Calculated properties

rhombohedral KYIn₂Br₆ (#146) was studied in r2SCAN, where its formation energy equals -1.67 eV per atom.